Computed values

According to r²SCAN+rVV10, bis(ethylcyclopentadienyl)ruthenium adsorbed on a full inhibitor layer of (dimethylamino)trimethylsilane (bound by SiMe3(NMe2) → SiC5H14N* + ½ H2; 2.0 per nm²), less one molecule per cell, on bare Mo(110) (1.54 nm² cell) has a minimum C(molecule)–Mo(surface) distance of 2.33 Å, a minimum Ru(molecule)–Mo(surface) distance of 2.35 Å, a z(Ru, precursor) − z(top heavy atom, undisturbed layer) of -2.9 Å and a net Bader charge on the adsorbed molecule of -1.54 e.